Calculations on LaZnPO (space group P4/nmm) with HSE06 with spin-orbit coupling where it matters, at 300 K yield a density-of-states mass of the electrons in HSE06 of 0.32 mₑ.
With r²SCAN, with independent particles, we obtain for HfZr5C5 (space group C2/m) a film's extinction coefficient k at 248 nm of 1.88 and a film's refractive index n at 248 nm of 2.46.
Calculations on YCu2Ge2 (space group I4/mmm) with GGA-PBEsol yield a bulk modulus of 114 GPa.
Calculations on the (111) surface of ZrNbN (space group P4/nmm) with GGA-PBEsol yield a surface energy of 2.39 J/m².
With r²SCAN, we obtain for the (102) surface of CaAgGa6 (space group P4/mmm) a work function of 4.30 eV.
With strained cells' levels (r²SCAN, without spin-orbit coupling), we obtain for Mg3HgTe4 (space group P-43m) an electrons' deformation potential of 1.7 eV.
With r²SCAN, we obtain for DyIr2Si2 (space group P4/nmm) (remark: 4f moments left out) a net magnetic moment of 0.00 μB per atom.
Calculations on a (11-21)-oriented surface of Zr6RuBi2 (space group P-62m) with r²SCAN yield a surface energy of 1.41 J/m².